1. La4ZnAl2 (R-3m), (10-11) surface, 4.5 Å film: DFT (PBEsol) calculated VBM–CBM gap 0.00 eV
2. lithium azide (LiN3), (010)-oriented surface, t_film = 11.5 Å: optB86b-vdW electron affinity χ 2.11 eV